Simulation summary

gas-phase reaction Ir(Me-amd)(C2H4)2 + NH3 → Ir(NH2)(C2H4)2 + HMe-amd, Me-amd: N,N'-dimethylacetamidinato / ωB97M(2)//PBE0-D3(BJ) (remark: not checked against measurements) / reaction enthalpy at 298 K: 154.2 kJ/mol
cubic Y2O3 (Ia-3), Li at an interstitial site (Li_i), lowest-energy structure on the migration pathway / r2SCAN (remark: not checked against measurements) / relaxation volume (charge +1, Fermi level at the valence band top): 3.8 Å³ / relaxation volume (charge +1, Fermi level at the conduction band bottom): 8.1 Å³
amorphous InGaZnO4 with a low mass density of 4.75 g cm⁻³, O atom (bonded to 1 Ga and 2 Zn; 3.96 Å from the defect) at interstitial H (charge -1; as H on metal; nearest metals Zn at 1.6 Å, Zn at 1.7 Å, Ga at 3.7 Å, In at 3.8 Å and Zn at 3.9 Å) / r2SCAN (remark: such values missed their lab check; a learned potential made the glass; usually not the lowest form at this charge; includes a lasting rearrangement of the glass) / quadrupole coupling C_Q of ¹⁷O: 5.83 MHz / field-gradient asymmetry η: 0.30
gaseous ZnClBr, name: bromochlorozinc / ωB97M-V//ωB97X-D3(BJ) / Br 4p share of the orbital emptied by vertical ionization: 93 % / Cl 3p share of the orbital emptied by vertical ionization: 5 % / root-mean-square radius of the orbital emptied by vertical ionization: 1.6 Å
Si2N2O/Si(001) interface, Si dangling bond (backed by three Si, a centre of the Pb family) near the interface, 0.8 Å into the Si from interface 1, total charge 0, reaction: Si-H + H′2 → Si-H′ + HH′ / HSE06 (remark: one path at one site in one model; this method missed its lab check) / energy of the initial state relative to the neutral passivated site alone and H2 in the gas: 0.62 eV / energy of the transition state relative to the neutral passivated site alone and H2 in the gas: 3.02 eV / energy of the final state relative to the neutral passivated site alone and H2 in the gas: 0.51 eV
RhH(PF3)3* → RhH(PF3)2* + PF3* on Si-terminated RhSi(011) (MnP type, lattice parameters b < a < c) / harmonic transition-state theory on RPBE//rev-vdW-DF2 / log10 of the forward rate constant in s⁻¹ (200 °C): 7.1 / log10 of the forward rate constant in s⁻¹ (300 °C): 8.0 / log10 of the forward rate constant in s⁻¹ (400 °C): 8.6 / log10 of the backward rate constant in s⁻¹ (300 °C, per site at unit coverages): 2.4
the intrinsic stacking fault on (111) in a random zinc-blende Zn0.667Mg0.333Se alloy, without segregation / HSE06 on r2SCAN geometries (remark: the same calculation in r2SCAN missed its lab check) / fault energy: 0.2 mJ/m²
non-crystalline In–Ga–Zn oxide with [In]:[Ga]:[Zn] = 1:2:1, O atom (bonded to 1 In, 1 Ga and 2 Zn; 2.56 Å from the defect) at an O vacancy (charge +2; the missing O was bonded to 1 In, 2 Ga and 1 Zn; nearest metals Ga at 2.4 Å, Zn at 2.5 Å, In at 2.5 Å, Ga at 2.8 Å and Ga at 3.6 Å) / HSE06 on r2SCAN geometries (remark: such values missed their lab check; a learned potential made the glass) / quadrupole coupling C_Q of ¹⁷O: 2.67 MHz
isolated slab with 8 metal-atom layers built from bulk P42/nmc ZrO2 in the (100) orientation, orientation given for a 3.6 × 3.6 × 5.2 Å bulk cell, each surface carrying 1 adsorbed HF per 37 Å² / one-shot HSE06 on r2SCAN+rVV10 orbitals and geometries (remark: not checked against measurements; rough, as the bare film leaves this phase) / energy change from the bare film (per HF taken up, negative if favorable): -1.808 eV
(Zn, Si)-codoped w-GaN with Zn on 16.7% and Si on 16.7% of cation sites, zero external stress, single Ga32Zn8Si8N48 SQS cell, lowest-lying free (unconstrained) switching path found, 48-f.u. cell / r2SCAN (remark: not checked against measurements) / switching barrier: 108.5 meV per formula unit
gaseous ZnMe(OPh)⁺, doublet, cation of: methyl(phenoxo)zinc / ωB97X-D3(BJ) / Hirshfeld charge on the Zn atom: 0.65 e / Hirshfeld charge on the methyl ligand: -0.08 e / Hirshfeld charge on the phenoxo ligand: 0.43 e / Hirshfeld spin population on the Zn atom: 0.01 / Hirshfeld spin population on the methyl ligand: 0.00 / Hirshfeld spin population on the phenoxo ligand: 0.99
initially clean β-Si3N4(10-10) with 1.5 N/nm² replaced by F (3 F per N), reaction N(surface) + 3/2 F2(g) → 3 F(surface) + 1/2 N2(g), periodic surface cell, 1.32 nm² in area / rev-vdW-DF2//r2SCAN+rVV10 (remark: not checked against measurements; a rebuilt layer, which a real surface needn't reach) / mean reaction energy (from zero up to this coverage): -14.56 eV